Formula & System & Method & Remark & Quadrupole coupling C_Q of ⁷¹Ga [MHz] \\
\hline
a-InGaZnO$_4$ at a low density of 5.53 g/cm³ & Ga atom (bonded to 4 O at 1.80 to 1.90 Å) (the higher in coupling of 2 such), non-defective cell, melt-quench realization 1 & r2SCAN with semicore states & such values missed their lab check; a learned potential made the glass & 22.4 \\